Compound; Symmetry; Theory; Remark; Formation energy [eV/atom]
tetragonal Rh8In; I4/mmm; LDA; -; 0.0
orthorhombic MgLaPtIn3; Pmma; r2SCAN; doubtful: it includes the strain energy of another functional's geometry; -0.7
orthorhombic Mg2ZnS2Se; Cmc2_1; PBEsol; -; -1.2
rhombohedral Cu3VSTe3; R3m; SCAN; -; -0.4
monoclinic Ba2Ge6Te7Se; Cm; HSE06; doubtful: it includes the strain energy of another functional's geometry; -0.5
hexagonal Ca2Mg6Y; P6/mmm; LDA; doubtful: it includes the strain energy of another functional's geometry; -0.1
Ca3Pd2; P4/mbm; r2SCAN; -; -0.6
AuCu2; I4/mmm; LDA; doubtful: it includes the strain energy of another functional's geometry; 0.0